{"compound": "LiH2C5O4", "space_group": "P-1, No. 2", "method": "r2SCAN", "mean on site force constant (Li) [N/m]": 77, "mean on site force constant (H) [N/m]": 209, "mean on site force constant (C) [N/m]": 805, "mean on site force constant (O) [N/m]": 469}
{"compound": "X1 phase Y2SiO5", "method": "r2SCAN", "mean on site force constant (Y) [N/m]": 229, "mean on site force constant (Si) [N/m]": 744, "mean on site force constant (O) [N/m]": 262}
{"compound": "SnGeTe2", "space_group": "R3m, No. 160", "method": "r2SCAN+rVV10", "mean on site force constant (Sn) [N/m]": 69, "mean on site force constant (Ge) [N/m]": 67, "mean on site force constant (Te) [N/m]": 76}
{"compound": "Ag4HgGe2S7", "space_group": "Cc", "method": "r2SCAN", "mean on site force constant (Ag) [N/m]": 44, "mean on site force constant (Hg) [N/m]": 65, "mean on site force constant (Ge) [N/m]": 236, "mean on site force constant (S) [N/m]": 132}
{"compound": "Zn2NI", "space_group": "Pnma, No. 62", "method": "r2SCAN", "mean on site force constant (Zn) [N/m]": 157, "mean on site force constant (N) [N/m]": 287, "mean on site force constant (I) [N/m]": 49}
{"compound": "MnS2", "space_group": "P-3m1, No. 164", "method": "r2SCAN+rVV10", "mean on site force constant (Mn) [N/m]": 196, "mean on site force constant (S) [N/m]": 141}
{"compound": "RbUO3", "space_group": "Pm-3m", "method": "r2SCAN+U", "mean on site force constant (Rb) [N/m]": 56, "mean on site force constant (U) [N/m]": 439, "mean on site force constant (O) [N/m]": 120}
{"compound": "PbTaF7", "space_group": "P2_1/m, No. 11", "method": "r2SCAN", "mean on site force constant (Pb) [N/m]": 76, "mean on site force constant (Ta) [N/m]": 708, "mean on site force constant (F) [N/m]": 140}
{"compound": "CuAl3P2Se2", "space_group": "P-4m2, No. 115", "method": "r2SCAN", "mean on site force constant (Cu) [N/m]": 66, "mean on site force constant (Al) [N/m]": 173, "mean on site force constant (P) [N/m]": 198, "mean on site force constant (Se) [N/m]": 152}
{"compound": "LiHSO4", "space_group": "P2_1/c, No. 14", "method": "r2SCAN+rVV10", "mean on site force constant (Li) [N/m]": 71, "mean on site force constant (H) [N/m]": 212, "mean on site force constant (S) [N/m]": 1304, "mean on site force constant (O) [N/m]": 418}
{"compound": "V2O3", "space_group": "P-1", "method": "r2SCAN+U", "mean on site force constant (V) [N/m]": 291, "mean on site force constant (O) [N/m]": 213}
{"compound": "Ba6PtTi5O18", "space_group": "P3m1, No. 156", "method": "r2SCAN", "mean on site force constant (Ba) [N/m]": 109, "mean on site force constant (Pt) [N/m]": 657, "mean on site force constant (Ti) [N/m]": 331, "mean on site force constant (O) [N/m]": 176}
{"compound": "SnSO4", "space_group": "Pnma, No. 62", "method": "r2SCAN+rVV10", "mean on site force constant (Sn) [N/m]": 114, "mean on site force constant (S) [N/m]": 1177, "mean on site force constant (O) [N/m]": 343}
{"compound": "O3-NaVS2", "space_group": "R-3m, No. 166", "method": "r2SCAN", "mean on site force constant (Na) [N/m]": 41, "mean on site force constant (V) [N/m]": 123, "mean on site force constant (S) [N/m]": 115}
{"compound": "marcasite-type OsP2", "method": "r2SCAN", "mean on site force constant (Os) [N/m]": 375, "mean on site force constant (P) [N/m]": 266}
{"compound": "TaNbV2O6", "space_group": "R3, No. 146", "method": "r2SCAN+U", "mean on site force constant (Ta) [N/m]": 407, "mean on site force constant (Nb) [N/m]": 285, "mean on site force constant (V) [N/m]": 225, "mean on site force constant (O) [N/m]": 198}